Calculated properties

When GdHgMgPt [F-43m, cubic] (at 3 GPa) is calculated with PBEsol, the density of states within about 0.2 eV of the Fermi energy is 0.593 states/eV per atom, the spin polarization P close to the Fermi level is -4.38 % and the largest atomic spin magnetic moment is 6.981 Bohr magnetons.